Simulation summary

formula  symmetry  case  theory  remark  formation energy from the elements [eV atom⁻¹]
Al6CuIr3  P3m1, No. 156  -  DFT-PBEsol  -  -0.65
Sb3Al5PAs7  Pm, No. 6  -  MACE-MPA-0 (machine-learned potential)  -  -0.15
Ag3NiCo3Ru  P1, No. 1  P1 ordering, 53% unlike pairs  DFT-HSE06  doubtful: it includes the strain energy of another functional's geometry  0.25
CGe8Si3  P3m1  -  DFT-r2SCAN  -  0.25
BiSnPd2In  C2/m, No. 12  -  DFT-r2SCAN  -  -0.35
KSc2Br6  P-31m  -  rSCAN  doubtful: it includes the strain energy of another functional's geometry  -2.00
Cs2TaOI5  I4mm  -  DFT-HSE06  -  -1.47
AlCd2LiSe4  I-4, No. 82  -  SCAN+rVV10  doubtful: it includes the strain energy of another functional's geometry  -0.96
SnIn2Ag2Sb  R3m, No. 160  -  MACE-MPA-0 (machine-learned potential)  -  0.00
PtNb2S6  C2/m  -  MS1  doubtful: it includes the strain energy of another functional's geometry  -0.72
RbNa2Bi  Fm-3m  -  DFT-r2SCAN  -  -0.50
Ge4SOTe2  Fmm2, No. 42  -  DFT-r2SCAN  -  -0.23
Al3Co4Ni2  P-3m1, No. 164  -  DFT-PBEsol  -  -0.23
Ge6STe5  C2/m  -  DFT-r2SCAN  doubtful: it includes the strain energy of another functional's geometry  0.01
CdPb3Se4  R-3m, No. 166  -  optB88-vdW  doubtful: it includes the strain energy of another functional's geometry  -0.57
Al4CdSb4O  R3m, No. 160  -  DFT-r2SCAN  -  -0.48
V5TiC4  P4/m, No. 83  -  DFT-r2SCAN  -  -0.46
Sn6Cu3Au2Co  P3m1, No. 156  -  DFT-HSE06  doubtful: it includes the strain energy of another functional's geometry  -0.02
Ca3Mg2Li2P4  P-3m1  -  MACE-MPA-0+D3(BJ) (machine-learned potential)  -  -1.05
In2CuAgSe2Te2  C2, No. 5  -  DFT-PBEsol  -  -0.28
CaSr2BaSb2O  I4mm, No. 107  -  DFT (LDA)  doubtful: it includes the strain energy of another functional's geometry  -1.68
Cr5Ge3  I4/mcm, No. 140  -  SevenNet-l3i5 (machine-learned potential)  -  -0.05
BiAg3Se4  I-42m, No. 121  -  WC  doubtful: it includes the strain energy of another functional's geometry  0.07
CdPb2O3  I4/mmm, No. 139  -  MS2  doubtful: it includes the strain energy of another functional's geometry  -0.95